First-principles data

We ran TPSS on orthorhombic WSO6 (space group Cmmm, No. 65) (remark: doubtful: it includes the strain energy of another functional's geometry) and found that its enthalpy of formation is -1.1 eV atom⁻¹.

We ran r2SCAN on monoclinic MnCo2Pt5Ni2 (space group P2/m, No. 10) and found that its enthalpy of formation is -0.3 eV atom⁻¹.

We ran PBEsol on tetragonal LaAgIn2Al (space group I-4m2, No. 119) and found that its enthalpy of formation is -0.4 eV atom⁻¹.

When tetragonal Cu3AgSn5 (space group I-4m2, No. 119) is calculated with vdW-DF2 (remark: doubtful: it includes the strain energy of another functional's geometry), the enthalpy of formation is 0.2 eV atom⁻¹.

When monoclinic NbRh (space group P2/m, No. 10) is calculated with r2SCAN, the enthalpy of formation is -0.4 eV atom⁻¹.

When 1T-NbSe2 (space group P-3m1) is calculated with vdW-DF3-opt2, the enthalpy of formation is -0.8 eV atom⁻¹.

When SnGe11Si2 (space group R3m) is calculated with MACE-MPA-0 (machine-learned potential), the enthalpy of formation is 0.0 eV atom⁻¹.

When tetragonal CaCoGe (space group P4/nmm, No. 129) is calculated with r2SCAN, the enthalpy of formation is -0.4 eV atom⁻¹.

We ran MACE-MPA-0 (machine-learned potential) on orthorhombic lanthanum scandium oxide (space group Imma, No. 74) and found that its enthalpy of formation is -3.7 eV atom⁻¹.

When tetragonal SrMgZnSi2 (space group I-4, No. 82) is calculated with PET-OMat-S (machine-learned potential), the enthalpy of formation is -0.3 eV atom⁻¹.

When triclinic SrSbS4 (space group P-1, No. 2) is calculated with MACE-MPA-0 (machine-learned potential) (remark: doubtful: it relaxed to a cell whose proportions differ from the given one's by over 8%), the enthalpy of formation is -0.7 eV atom⁻¹.

We ran LDA on hexagonal V2CS (space group P63/mmc, No. 194) and found that its enthalpy of formation is -0.9 eV atom⁻¹.

When orthorhombic Sc7Ni2Te2 (space group Imm2, No. 44) is calculated with optB88-vdW (remark: doubtful: it includes the strain energy of another functional's geometry), the enthalpy of formation is -0.7 eV atom⁻¹.

When hexagonal In2TeSe (space group P-6m2, No. 187) is calculated with rev-vdW-DF2, the enthalpy of formation is -0.4 eV atom⁻¹.

When orthorhombic Nb5Ag3 (space group Cmm2, No. 35) is calculated with PET-OMat-S (machine-learned potential), the enthalpy of formation is 0.1 eV atom⁻¹.

We ran PET-OMAD-S (machine-learned potential) on monoclinic Ca2HgC3N6 (space group C2/m, No. 12) and found that its enthalpy of formation is -0.5 eV atom⁻¹.

When BaMnZnF6 (space group P312) is calculated with PBEsol, the enthalpy of formation is -2.8 eV atom⁻¹.

We ran LDA on cubic tungsten(VI) sulfide (space group Pm-3m, No. 221) and found that its enthalpy of formation is -0.1 eV atom⁻¹.

We ran r2SCAN+rVV10 on SnSi3O6 (space group R3) (R3 order with 50% unlike pairs) and found that its enthalpy of formation is -2.1 eV atom⁻¹.

We ran LAK on hexagonal Co2In (space group P63/mmc, No. 194) (remark: doubtful: it includes the strain energy of another functional's geometry) and found that its enthalpy of formation is 0.4 eV atom⁻¹.

We ran MS-B86bl on rhombohedral Li3VSSe3 (space group R3m, No. 160) and found that its enthalpy of formation is -1.0 eV atom⁻¹.

When tetragonal Zr4MoGa (space group P4/mcc, No. 124) is calculated with LDA (remark: doubtful: it includes the strain energy of another functional's geometry), the enthalpy of formation is -0.2 eV atom⁻¹.

We ran PET-OMAD-S (machine-learned potential) on monoclinic Ag2Al (space group C2/c, No. 15) and found that its enthalpy of formation is -0.1 eV atom⁻¹.

We ran PBEsol on tetragonal KAg2PS4 (space group I-42m, No. 121) and found that its enthalpy of formation is -0.5 eV atom⁻¹.